DFT (PBEsol) predicts that a neutral Ga-on-Pd antisite in Sc2Pd2Ga (Immm) (30-atom cell, from the pure elements) has a formation energy of 0.74 eV.
AM05 gives neutral antisite tantalum on the manganese sublattice in Ta$_{3}$Mn intermetallic (Pm-3n) (32-atom supercell, Mn-rich conditions) (remark: doubtful: it includes the strain energy of another functional's geometry) a formation energy of 0.54 eV.